{"formula": "chlorine incorporated in place of oxygen in a low-density amorphous InGaZnO4 network (mass density 4.75 g/cm³)", "case": "nearest neighbors of the original O atom: Ga (1.88 Å), In (2.10 Å), In (2.22 Å), Zn (2.48 Å)", "xc": "DD-PBE0", "remark": "a learned potential made the glass; not checked against measurements; one site in one model; may include the glass's own relaxation; includes a lasting rearrangement of the glass", "Ec − ε(−/+) [eV]": 0.53}